CF<sub>3</sub>LiSc<sub>2</sub> [#194]; r2SCAN; total magnetic moment per atom 0.00 μB per atom
INZn<sub>2</sub> [#122]; r2SCAN; total magnetic moment per atom 0.00 μB per atom
BrIPd [#80]; r²SCAN+rVV10; total magnetic moment per atom 0.00 μB per atom
H<sub>3</sub>Pd<sub>2</sub>Sr [#139]; PBEsol; total magnetic moment per atom 0.00 μB per atom
body-centered tetragonal zinc oxide; r2SCAN; total magnetic moment per atom 0.00 μB per atom; vs experimental value: ZnO (P63mc): saturation moment per atom = 0.0045 μB (298 K, defect-induced, 480 nm sputtered oxygen-tuned film; thicker films diamagnetic, SQUID magnetometry)
C<sub>2</sub>CdInTi<sub>4</sub> [#187]; r2SCAN; total magnetic moment per atom 0.00 μB per atom
Cs<sub>2</sub>Te<sub>5</sub>Zn<sub>2</sub> [#12]; r²SCAN+rVV10; total magnetic moment per atom 0.00 μB per atom
Ba<sub>3</sub>Sr [#194]; r2SCAN; total magnetic moment per atom 0.00 μB per atom